When a chlorine–strontium defect pair ($\mathrm{Cl_{O}}$–$\mathrm{Sr_{Zr}}$) in baddeleyite (ZrO$_{2}$) (charge +3, on the O site with 3 Zr at 2.05 to 2.16 Å, atom: Cl with 4 O at 1.71 to 2.11 Å, 3 Zr at 2.55 to 3.11 Å and 1 Sr at 3.09 Å, part of the defect) is calculated with r²SCAN ΔSCF (remark: such values missed their lab check, which had only other elements), the core-level Cl 2p binding-energy shift (relative to Cl on O's site at charge +1) is 4.22 eV, the initial-state part of the Cl 2p shift (relative to Cl on O's site at charge +1) is 4.90 eV and the final-state (screening) part of the Cl 2p shift (relative to Cl on O's site at charge +1) is -0.68 eV.